First-principles data

With r²SCAN, we obtain for a Ga atom (with a share of the trapped electrons; neighbours O at 1.84, 1.85 and 1.89 Å; nearest metal Zn at 2.57 Å; 1.68 Å from the defect) at an O vacancy (charge 0; the missing O was bonded to 1 In, 1 Ga and 1 Zn; nearest metals Zn at 1.4 Å, Ga at 1.7 Å, In at 1.9 Å, Zn at 2.8 Å and Zn at 3.4 Å) in low-density amorphous structure of InGaZnO<sub>4</sub> at 5.53 grams per cubic centimetre (remark: not checked against measurements; a learned potential made the glass; with the core hole its sign may differ) an initial-state Ga 1s binding-energy shift (relative to its element's mean in the defect-free film) of 0.05 eV and an initial-state Ga 1s binding-energy shift (relative to the same atom without the defect) of 0.50 eV.